formula, case, theory, remark, "log10 of the net rate per site in s⁻¹ at 150 °C, ignoring competing reactions", "log10 of the net rate per site in s⁻¹ at 250 °C, ignoring competing reactions", "log10 of the net rate per site in s⁻¹ at 350 °C, ignoring competing reactions"
"methylated amorphous SiO2 (a model of SiOCH), with 2.8 Si-CH3 and 1.4 OH per nm²", "reaction Ru(tmm)(CO)3 → Ru(tmm)(CO)2* + CO (Ru(tmm)(CO)3 = tricarbonyl(trimethylenemethane)ruthenium) at a full inhibitor layer of (dimethylamino)dimethyl(3,3,3-trifluoropropyl)silane (bound by SiMe2(C2H4CF3)(NMe2) + H* → SiC5H10F3* + C2H7N; 0.7 per nm²), 1.45 nm² cell, gas at 10 Pa", transition-state theory on ωB97M-V//r²SCAN+rVV10, not checked against measurements; one patch of a glass that a learned potential made; the slab may have a lower form; with estimated vibrations, -13.9, -11.4, -9.6